First-principles data

Calculations on CuZrGe (I4/mmm, No. 139) (lattice parameters set to CuTiGe values) with DFT-r2SCAN yield a density of states N(E) averaged over approximately E<sub>F</sub> ± 0.2 eV of 0.260 states/eV per atom, an orientation-averaged ρλ product of 16.70 10⁻¹⁶ Ω m² and an ab-plane ρ × λ of 15.80 10⁻¹⁶ Ω m².
With MN15-L, we obtain for Nb<sub>2</sub>CuCS<sub>2</sub> (P3m1, No. 156) a density of states N(E) averaged over approximately E<sub>F</sub> ± 0.2 eV of 0.246 states/eV per atom.
With WC, we obtain for HfTiN (P3m1, No. 156) a density of states N(E) averaged over approximately E<sub>F</sub> ± 0.2 eV of 0.989 states/eV per atom and a mean Fermi velocity ⟨v<sub>F</sub>⟩ of 2.357 10⁵ m/s.
With mBEEF, we obtain for ZrTaV<sub>4</sub> (F-43m, No. 216) a density of states N(E) averaged over approximately E<sub>F</sub> ± 0.2 eV of 1.658 states/eV per atom.
With DFT-r2SCAN, we obtain for YLaSi<sub>2</sub> (Amm2, No. 38) a density of states N(E) averaged over approximately E<sub>F</sub> ± 0.2 eV of 0.668 states/eV per atom, a mean Fermi velocity ⟨v<sub>F</sub>⟩ of 3.213 10⁵ m/s, an orientationally averaged unscreened plasma frequency of 3.160 eV and an orientation-averaged ρλ product of 20.01 10⁻¹⁶ Ω m².
Calculations on HfZrB<sub>4</sub> (P6/mmm, No. 191) with AM05 yield a density of states N(E) averaged over approximately E<sub>F</sub> ± 0.2 eV of 0.107 states/eV per atom.
Calculations on Ti<sub>4</sub>SbN<sub>2</sub>S (P-6m2, No. 187) with SCAN yield a density of states N(E) averaged over approximately E<sub>F</sub> ± 0.2 eV of 0.475 states/eV per atom.
Calculations on TiCr<sub>3</sub>Al<sub>2</sub> (P4/mmm, No. 123) with MS1 yield a density of states N(E) averaged over approximately E<sub>F</sub> ± 0.2 eV of 0.570 states/eV per atom, a spin polarization near the Fermi level of -62.53 % and a max. atomic spin moment m<sub>s</sub> of 2.842 μ_B.